DFT results

With r²SCAN, we obtain for LaTi₂AlO₆ (space group Pmn2₁) a calculated density of 5.241 g cm⁻³, a mean nearest-neighbour distance of 1.909 Å, an a-axis lattice constant of 8.038 Å, a b-axis lattice constant of 5.296 Å, a c of 5.323 Å and an average Ti-site bond length (6 nearest neighbors) of 2.072 Å.
Calculations on RuMnO4 (space group Pmmm) (-3% biaxial strain in the (001) plane) with GGA-PBEsol yield an a-axis lattice constant of 2.885 Å, a b-axis lattice constant of 6.074 Å, a c of 6.397 Å, a calculated density of 6.516 g cm⁻³, a mean nearest-neighbour distance of 1.862 Å and a shortest Ru–neighbor distance in the first coordination shell of 1.878 Å.
With HSE06+D3(BJ), we obtain for zincblende GaN (space group F4̄3m) a calculated E_g of 2.81 eV. When it is measured, the band gap is 3.27 eV (sphalerite).
With LDA, we obtain for ZrSnO₄ (space group Cmmm) a calculated E_g of 2.34 eV.